Simulation summary

HSE06 on r²SCAN geometries gives a Ga atom (with a share of the trapped electrons; neighbours O at 1.81, 1.86 and 1.92 Å; nearest metal In at 2.59 Å; 2.5 Å from the defect) at interstitial H (charge -1; as a hydroxyl; nearest metals Zn at 2.4 Å, Zn at 2.5 Å, Ga at 2.5 Å, Ga at 2.5 Å and In at 2.8 Å) in amorphous InGaZnO4 (remark: such values missed their lab check; a learned potential made the glass; metals trap two of the electrons, and in HSE06 such forms are almost never as stable as charge +1; the sign means little, as η is near 1) a ⁷¹Ga quadrupolar coupling constant C_Q of 23.3 MHz and an electric field gradient asymmetry parameter of 0.92.